Simulation summary

According to rev-vdW-DF2//r2SCAN+rVV10, the etch step (*O)2SiF2 + HF(g) + NH3(g) → (*O)SiF3 + *OH + NH3(g) (HF breaking the Si-O back bond, with NH3 as the proton's relay) on α-quartz SiO2(0001) with 9.7 F per nm² (1.44 nm² cell) (remark: r2SCAN+rVV10 missed its lab check on barriers; a barrierless path may exist; a higher saddle may lie on the way; the saddle covers only a later part of the step; the saddle covers only part of the step) has a reverse barrier (from the adsorbed products) of 0.06 eV. According to HSE06-D3(BJ)//r2SCAN+rVV10 with a CCSD(T) cluster correction, the etch step (*N)2(*NH)Si(OH) + HF(g) + NH3(g) → (*N)(*NH)SiF(OH) + *NH + NH3(g) (HF breaking the Si-N back bond (to *N), with NH3 as the proton's relay) on β-phase Si3N4 (0001) surface functionalized with OH at 6.0 groups/nm² and NH at 6.0 groups/nm² (computational cell spanning 1.50 nm² in the surface plane) (remark: r2SCAN+rVV10 missed its lab check on barriers; a higher saddle may lie on the way; the saddle covers only a later part of the step; the saddle covers only part of the step; the surface is metastable, as it has a lower form) has a reverse barrier (from the adsorbed products) of 0.58 eV. According to HISS, an O vacancy near the interface of nitrided SiO2 on the polar faces of 4H-SiC (0.6 Å into the amorphous SiO2 from interface 2, the C face, (000-1), of 4H-SiC against nitrided SiO2, total charge +1, reaction: among the atoms of Si-H-C, a step that breaks C-H and forms C-Si and O-H) (remark: one path at one site in one model; a more direct path may be much lower; the products have a lower arrangement; not checked against measurements) has a reverse barrier of 2.07 eV. At the ωB97M-V//r2SCAN+rVV10 level, the etch step *Ga + *AsH + HF(g) + NH3(g) → *Ga-F + *AsH-H + NH3(g) (HF splitting its H-F bond over Ga and AsH, with NH3 as the proton's relay) on GaAs(100)-(2×2), ending in As dimers with one H each (1.28 nm² cell) (remark: not checked against measurements; a higher saddle may lie on the way; a lower path may exist; the saddle covers only a later part of the step; the saddle covers only part of the step) shows a reverse barrier (from the adsorbed products) of 0.55 eV.